Computed values

Q: What does HSE06 hybrid DFT give for Ba5Ru2O9(O2) in C2/c?
A: The calculated smallest valence-to-conduction band separation at the same k-point is 2.71 eV.

Q: What does r2SCAN meta-GGA give for LaO(O2) in Cmcm?
A: The K0 is 98 GPa.